Computed values

Crystal	Symmetry	System	Method	Remark	Result
BN	#216	Cr_B defect, charge +1, spin 1, about Td symmetry, nucleus: Cr with 4 N at 1.77 Å, part of the defect and with the most spin	HSE	-	net spin on the atom (in its Voronoi cell) 1.970 electrons; net s spin on the atom (in its PAW sphere) 0.018 electrons; net p spin on the atom (in its PAW sphere) -0.005 electrons; net d spin on the atom (in its PAW sphere) 1.983 electrons
baddeleyite-type HfO2	-	Os_Hf defect, charge +2, spin 1, about C1 symmetry, nucleus: Os with 7 O at 1.88 to 2.09 Å, part of the defect and with the most spin	HSE	-	net spin on the atom (in its Voronoi cell) 1.352 electrons; net s spin on the atom (in its PAW sphere) 0.070 electrons; net p spin on the atom (in its PAW sphere) 0.014 electrons; net d spin on the atom (in its PAW sphere) 1.350 electrons; net f spin on the atom (in its PAW sphere) -0.012 electrons
diamond-cubic Ge	-	Cu_Ge defect, at the measured lattice, charge -2, spin 1/2, about Cs symmetry, nucleus: Ge with 4 Ge at 2.45 to 2.46 Å, 2.46 Å from the atom with the most spin, mean of 2 alike	PBEsol on HSE06 geometries	probably depends on the cell's size; sensitive to the k-mesh	net spin on the atom (in its Voronoi cell) 0.026 electrons
α-quartz SiO2	-	Cd_Si defect, charge -1, spin 1/2, about C1 symmetry, nucleus: Si with 4 O at 1.60 to 1.66 Å, 1.66 Å from the atom with the most spin	PBEsol on HSE06 geometries	-	net spin on the atom (in its Voronoi cell) -0.002 electrons
zinc-blende GaP	F-43m	Ga on P's site, charge 0, spin 1, about C3v symmetry, nucleus: P with 4 Ga at 2.36 to 2.37 Å, 3.86 Å from the atom with the most spin, mean of 6 alike	DD-PBE0 on HSE06 geometries	the ground state is unsure	net spin on the atom (in its Voronoi cell) 0.066 electrons
diamond cubic Si	#227	Be_Si defect, charge -1, spin 1/2, about Cs symmetry, nucleus: Si with 4 Si at 2.36 to 2.37 Å, 2.36 Å from the atom with the most spin, mean of 2 alike	PBEsol on HSE06 geometries	probably depends on the cell's size	net spin on the atom (in its Voronoi cell) 0.017 electrons
monoclinic ZrO2	P21/c	Fe on Zr's site, charge -2, spin 2, about C1 symmetry, nucleus: Zr with 7 O at 1.96 to 2.34 Å, 3.87 Å from the atom with the most spin	DD-PBE0 on HSE06 geometries	-	net spin on the atom (in its Voronoi cell) 0.005 electrons
hexagonal La2O3	#164	Bi_La defect, charge +1, spin 1/2, about C3v symmetry, nucleus: La with 7 O at 2.35 to 2.71 Å, 2.48 Å from the atom with the most spin, mean of 6 alike	PBEsol on HSE06 geometries	this charge is never the stable one	net spin on the atom (in its Voronoi cell) 0.002 electrons
alpha-Al2O3	-	O_i-Y_Al complex, charge +1, spin 1/2, about C1 symmetry, nucleus: Y with 10 O at 2.02 to 3.05 Å, part of the defect, 2.45 Å from the atom with the most spin	DD-PBE0 on HSE06 geometries	-	net spin on the atom (in its Voronoi cell) -0.006 electrons
HfZrO4	Pc	Cr on Hf's site, polar orthorhombic phase, Hf and Zr in alternate (001) planes, charge -2, spin 2, about C1 symmetry, nucleus: Cr with 5 O at 2.05 to 2.28 Å, part of the defect and with the most spin	r2SCAN on HSE06 geometries	-	net spin on the atom (in its Voronoi cell) 3.681 electrons
beta-Si3N4	P63/m	Pd on Si's site, charge -1, spin 3/2, about Cs symmetry, nucleus: Pd with 4 N at 1.95 to 2.03 Å, part of the defect and with the most spin	PBEsol on HSE06 geometries	the ground state is unsure	net spin on the atom (in its Voronoi cell) 1.376 electrons
4H-SiC	-	P_Si-C_Si complex, 4H polytype, charge 0, spin 1/2, on the quasi-cubic site of Si and the quasi-cubic site of Si, about C1 symmetry, nucleus: Si with 4 C at 1.88 to 1.93 Å, 3.03 Å from the atom with the most spin	r2SCAN on HSE06 geometries	this charge is never the stable one	net spin on the atom (in its Voronoi cell) 0.016 electrons
zircon (ZrSiO4)	-	Va_O-Va_O complex, charge -3, spin 1/2, about C1 symmetry, nucleus: Si with 4 O at 1.59 to 1.64 Å, 3.21 Å from the atom with the most spin	HSE	-	net spin on the atom (in its Voronoi cell) 0.006 electrons; net s spin on the atom (in its PAW sphere) 0.002 electrons; net p spin on the atom (in its PAW sphere) 0.003 electrons; net d spin on the atom (in its PAW sphere) 0.001 electrons
wurtzite AlN	-	Y_Al-Hf_Al complex, charge -1, spin 1, about Cs symmetry, nucleus: Hf with 5 N at 2.08 to 2.85 Å, part of the defect and with the most spin	PBEsol on HSE06 geometries	-	net spin on the atom (in its Voronoi cell) 0.584 electrons
HfSiO4	#141	H_i-Y_Hf complex, charge -1, spin 1/2, about C1 symmetry, nucleus: Si with 4 O at 1.62 to 1.65 Å, 1.87 Å from the atom with the most spin	PBEsol on HSE06 geometries	this charge is never the stable one	net spin on the atom (in its Voronoi cell) 0.006 electrons
rutile TiO2	#136	Rh_Ti defect, charge +2, spin 3/2, about C2 symmetry, nucleus: Ti with 6 O at 1.80 to 2.19 Å, 3.07 Å from the atom with the most spin, mean of 2 alike	DD-PBE0 on HSE06 geometries	the ground state is unsure	net spin on the atom (in its Voronoi cell) -0.004 electrons